LaSmSiO5 (P21/c): calculated and measured properties

Density
- calculated, r2SCAN+rVV10: 5.99 g/cm³
- calculated, r2SCAN meta-GGA: 5.82 g/cm³
- experiment: 6.1 g/cm³ (solid solution)